DFT results

When Cd2SrCO (space group P3m1) (in the SrZn2CO lattice) is calculated with PBEsol, the density of states within about 0.2 eV of the Fermi energy is 0.186 states/eV per atom. When TiHf2CN2 (space group I4mm) (biaxially strained by +1% in the (001) plane) is calculated with LDA (VWN), the density of states within about 0.2 eV of the Fermi energy is 0.333 states/eV per atom. We ran r2SCAN on manganese platinum nickel nitride (Mn6PtNiN2) (space group P4/mmm) and found that its density of states within about 0.2 eV of the Fermi energy is 1.196 states/eV per atom. When calcium lead niobium oxide (CaPbNb2O6) (space group P4mm) is calculated with PBEsol, the density of states within about 0.2 eV of the Fermi energy is 0.311 states/eV per atom. When TaTi2C3 (space group Immm) (+2.25% shear strain between [001] and [100]) is calculated with PBE, the density of states within about 0.2 eV of the Fermi energy is 0.273 states/eV per atom, the strain energy E_s is 3.760 meV/atom and the stress in shear is 5.107 GPa. We ran PBEsol on AuGaBi2 (space group P4/mmm) (remark: doubtful) and found that its density of states within about 0.2 eV of the Fermi energy is 0.454 states/eV per atom and its mean magnitude of the group velocity on the Fermi surface is 9.719 10⁵ m/s. When PdNi3Si4 (space group Pm) is calculated with vdW-DF, the density of states within about 0.2 eV of the Fermi energy is 0.277 states/eV per atom. When cobalt iridium nickel silicide (CoIr2NiSi4) (space group Pm) (8 GPa) is calculated with LDA, the density of states within about 0.2 eV of the Fermi energy is 0.315 states/eV per atom.